Within HSE06 fit to orders, Cs3CoFe3O8 (space group P1) (transition: Curie) (remark: from a doubtful fit) is found to have a mean-field TC from exchange constants fitted to HSE06 energies of magnetic configurations of 1953 K, a paramagnetic Curie temperature θp by energy-mapping analysis with HSE06 of -2576 K and a magnon bandwidth from HSE06 energy mapping of 302 meV.